DFT results

* N4 Ta3 V1 (11-20) (P-6m2, #187), d_slab = 5.8 Å: r2SCAN+D3(BJ) (remark: doubtful: it includes the strain energy of another functional's geometry) surface energy 3.6 J/m2
* Ir4 Ti4 Zr5 (101) (I4/m, #87), d_slab = 4.0 Å: MS1 (remark: doubtful: it includes the strain energy of another functional's geometry) surface energy 2.0 J/m2
* Ti1 W8 (110) (I4/mmm, #139), d_slab = 13.4 Å: SevenNet-0 (machine-learned potential) surface energy 3.0 J/m2
* Cs1 K1 Na2 Te2 (10-10) (P-3m1, #164), d_slab = 4.6 Å: HSE12 (remark: doubtful: it includes the strain energy of another functional's geometry) surface energy 0.4 J/m2